| crystal | system | theory | remark | adsorption energy (negative if bound) [eV] | formation energy (against Al(s), CH4(g), H2O(g), NH3(g), HI(g) and H2(g)) [eV] |
|---|---|---|---|---|---|
| Al(dmap)I2 adsorbed on Al-terminated NiAl(100) | dmap: 1-dimethylamino-2-propoxide | optB88-vdW//rev-vdW-DF2 | the same calculation in rev-vdW-DF2 missed its lab check; some starts fell apart, so it may be short-lived | -3.07 | -2.62 |